## monoclinic HfO2, hafnium-site sodium, net spin 1 μB at charge 0 and 0 μB at charge -1, in a metastable form at charge -1
HISS results
remark: such values missed their lab check
reorganization energy in charge state 0, from the optimized geometry of charge state -1: 1.67 eV
reorganization energy in charge state -1, from the optimized geometry of charge state 0: 1.89 eV